O adsorbed on clean Ir(111), coverage 15.7 nm⁻² (cell area 0.76 nm²) was studied in r2SCAN+rVV10 (remark: a rebuilt layer, which a real surface needn't reach; from a provisional projection), where its ICOHP_avg before modification (unbroken backbonds to Ir neighbors, lifted surface Ir coordinated to 5 added O) equals -1.57 eV and its ICOHP_avg of the unbroken back bonds to Ir following modification (raised surface Ir bearing 5 added O) equals -0.47 eV.